DFT results

Within HSE06 (partly with r2SCAN force constants) + T-matrix and Boltzmann transport, the As$_{\mathrm{Zn}}$ defect in ZnInGaO$_4$ in No. 160 (modeled as ordered, q = +3 defects at 1E20/cm³, no phonon scattering by electrons or holes) (remark: the same calculation in r2SCAN missed its lab check on dopants that give free carriers; the defect's scattering is probably a little low; the real, disordered material conducts heat much less well) is found to have a mean defect scattering rate of 0.5 THz phonons of 0.10 ns⁻¹ and a mean defect scattering rate of 1 THz phonons of 2.4 ns⁻¹. Within PBEsol (partly with r2SCAN force constants) + T-matrix and Boltzmann transport, the Ge$_{\mathrm{Zn}}$ defect in ZnSe (with 1 × 10²⁰ cm⁻³ of charge-neutral defects) (remark: the same calculation in r2SCAN missed its lab check; from a small supercell, whose images affect the defect strongly) is found to have a mean defect scattering rate of 0.5 THz phonons of 0.87 ns⁻¹, a mean defect scattering rate of 1 THz phonons of 130 ns⁻¹, a mean defect scattering rate of 1.5 THz phonons of 65 ns⁻¹, a mean defect scattering rate of 2 THz phonons of 41 ns⁻¹ and a mean defect scattering rate of 3 THz phonons of 14 ns⁻¹.